HSE06 ΔSCF on r²SCAN+rVV10 geometries predicts that a surface As atom (bonded to 3 Ga, and to W of the adsorbate; 0.3 Å below the adsorbate-free surface's top heavy atom) beside the adsorbed product of the step WF6 → WF5* + F* on clean GaAs(110) slab (coverage = 0.74/nm2) (remark: its lab check passed, but had no case like this; its calibration, in a metal, may not carry over; the product may have lower forms; less sure, as electrons probably drifted into a level that the hole pulls down) has a binding energy Eb of the arsenic 3d5/2 level with respect to the vacuum level of the surface without adsorbates (calibrated to one measured line) of 46.06 eV.
r²SCAN ΔSCF on r²SCAN+rVV10 geometries gives a surface As atom (bonded to 3 In, and to In of the adsorbate; 0.3 Å below the adsorbate-free surface's top heavy atom) beside the adsorbed product of the step InMe3 → InMe2* + Me* on clean InAs(110) slab (coverage = 0.64/nm2) (remark: its lab check passed, but had no case like this; its calibration, in a metal, may not carry over; the product may have lower forms) a binding energy Eb of the arsenic 3d5/2 level with respect to the vacuum level of the surface without adsorbates (calibrated to one measured line) of 45.48 eV.
r²SCAN ΔSCF on r²SCAN+rVV10 geometries gives a surface As atom (bonded to Ga, and to O and Ru of the adsorbate; 1.5 Å above the adsorbate-free surface's top heavy atom) beside intact adsorbed RuO4 on bare In0.5Ga0.5As(110) (coverage 0.69 per nm²) (remark: its lab check passed, but had no case like this; the alloy is an ordered stand-in; its calibration, in a metal, may not carry over; a bond of the surface opens; less sure, as electrons probably drifted into a level that the hole pulls down) a binding energy Eb of the arsenic 3d5/2 level with respect to the vacuum level of the surface without adsorbates (calibrated to one measured line) of 46.75 eV.